DFT results

Compound & Symmetry & Case & Method & Volume [Å³/atom] \\
\hline
Mg2Zn3O5 & I-4m2 & at 6 GPa & DFT-LDA & 11 \\